DFT results

At the r2SCAN+rVV10//rev-vdW-DF2 level, atomic O coadsorbed with Cp on Ir(211) (Cp preadsorbed at 1.6 per nm²) (1.82 nm² cell) (remark: the same calculation in rev-vdW-DF2 missed its lab check on clean surfaces) shows an energy of formation from H2O(g) and H2(g) of -0.19 eV.